{"compound": "monoclinic HfO₂", "system": "substitutional Cr on the Hf site, net spin 3 μB at charge -1 and 4 μB at charge -2", "method": "HISS", "generalised configuration coordinate offset ΔQ between the -1 and -2 charge states [amu^½ Å]": 5.80, "largest atomic displacement between the -1 and -2 charge states [Å]": 0.61}
{"compound": "gas-phase reaction Cu(nacnac)(PF3) → Cu(nacnac) + PF3", "system": "nacnac: N,N'-dimethyl-2,4-pentanediiminato", "method": "ωB97M(2)//PBE0-D3(BJ)", "remark": "this method missed its lab check", "bond-breaking enthalpy at 298 K [kJ mol⁻¹]": 138.8}
{"compound": "amorphous InGaZnO4", "system": "Zn atom (bonded to 5 O; 2.37 Å from the defect) at interstitial H (charge -1; as H on metal; nearest metals Zn at 1.7 Å, In at 1.9 Å, Zn at 2.4 Å, In at 3.1 Å and Ga at 3.5 Å)", "method": "HSE06 on r²SCAN geometries", "remark": "such values missed their lab check; a learned potential made the glass; usually not the lowest form at this charge", "⁶⁷Zn quadrupole coupling constant (C_Q) [MHz]": -12.4}
{"compound": "4H-SiC(0001), with one OH on each top Si atom, after replacing 6.1 OH per nm² by Cl", "system": "removal of one surface atom as SiCl(g), 0.98 nm² cell", "method": "RPBE//r²SCAN+rVV10", "remark": "not checked against measurements; an upper bound; on the hexagonally stacked one of this polytype's two terraces; the starting surface has a lower form", "energy required for removal at the least strongly held site found, any ligands being taken from the surface [eV]": 7.16}
{"compound": "bare TiN(100)", "system": "reaction [C2H5O]* + MoOCl4 → Cl* + [C2H5O]MoOCl3 at a full inhibitor layer of ethanol (bound by EtOH → C2H5O* + ½ H2; 6.7 per nm²), less one molecule per cell,, 1.78 nm² cell, gas at 10 Pa", "method": "transition-state theory on rev-vdW-DF2//r²SCAN+rVV10", "remark": "not checked against measurements; no saddle was found; the products lie above the transition state; with estimated vibrations", "log10 of the fraction of impinging molecules that react at 400 °C": 0.0}
{"compound": "amorphous In-Ga-Zn-O (In:Ga:Zn = 1:2:1)", "system": "O atom (neighbours In at 2.09 Å (which has 4 O), In at 2.11 Å (5 O), Zn at 2.16 Å (4 O), In at 2.25 Å (6 O); 3.73 Å from the defect) at an O vacancy holding one H (charge 0; as H on metal; the missing O was bonded to 1 In and 2 Zn; nearest metals Zn at 1.8 Å, Zn at 1.8 Å, In at 2.6 Å, Ga at 3.3 Å and Ga at 3.7 Å)", "method": "HSE06 on r²SCAN geometries", "remark": "not checked against measurements; a learned potential made the glass; this form is never the stable one in HSE06", "¹⁷O Fermi contact term [MHz]": -64.2, "¹⁷O hyperfine principal value (smallest in magnitude) [MHz]": -51.0, "¹⁷O HFC tensor principal value of intermediate magnitude [MHz]": -51.3, "largest-magnitude principal component of the oxygen-17 hyperfine interaction [MHz]": -90.2}
{"compound": "alpha-quartz O₂Si", "system": "substitutional B on the Si site, charge +1, spin 1, about C2 symmetry, nucleus: B with 4 O at 1.41 to 1.47 Å, part of the defect, 1.47 Å from the atom with the most spin", "method": "PBEsol on HSE06 geometries", "remark": "a lower, rearranged state exists; HSE06, which gave the structure, may spread the hole too far", "¹¹B Fermi contact term A_iso [MHz]": -12.1, "b(¹¹B) (A∥ = a + 2b) [MHz]": 0.94, "¹¹B nuclear quadrupole coupling eQV_zz/h [MHz]": -0.58, "net spin within the atom's Voronoi cell [electrons]": -0.020}
{"compound": "gaseous CoCl2(py)⁻", "system": "anion of: dichloro(pyridine)cobalt", "method": "ωB97M-V//ωB97X-D3(BJ)", "lowest-energy spin multiplicity": 3}
{"compound": "adsorbed Cu monomer on Mo(110) with a quarter monolayer of Cu alloyed into the top layer", "method": "PBEsol", "remark": "the same calculation in r2SCAN+rVV10 missed its lab check on metal adatoms; the added element's arrangement is assumed", "adsorption energy referenced to the isolated gas-phase atom (negative if bound) [eV]": -3.778}
{"compound": "Hf(NEtMe)4 adsorbed on Si(100)-(2×1), with one OH and one H on each dimer, and every OH on the same side of the row", "system": "coverage 0.42 per nm², intact", "method": "r²SCAN+rVV10", "remark": "at best metastable, as a reacted form is lower in r2SCAN+rVV10", "substrate deformation energy E_def,sub [eV]": 0.34, "adsorbate deformation energy [eV]": 0.45, "interaction energy between the distorted adsorbate and distorted surface [eV]": -1.85, "change in nonlocal dispersion energy on adsorption [eV]": -0.69}
{"compound": "cuprite Cu₂O", "system": "interstitial Si", "method": "DD-RSH-CAM", "remark": "this charge state isn't settled", "nearest-neighbor Si-O distance (charge state +1) [Å]": 1.66, "nearest-neighbor Si-O distance (charge state -1) [Å]": 1.66}
{"compound": "β-phase Si₃N₄(0001) with surface group densities of 6.0 nm⁻² (NH₂) and 6.0 nm⁻² (NH)", "system": "reaction N-MoF5* + NH3 + NH3 → N-MoF4(NH2)* + NH3·HF (co-reactant's ligand exchange; following N-H* + MoF6 → N-MoF5* + HF; the grafted Mo is bonded to one N of the surface; one surface proton has also moved), 1.50 nm² cell", "method": "RPBE//r²SCAN+rVV10", "remark": "not checked against measurements", "E_ads of both co-adsorbed molecules before reaction (negative if bound) [eV]": -0.12, "ΔE_rxn from the separated reactants to the adsorbed products, prior to desorption [eV]": 0.51}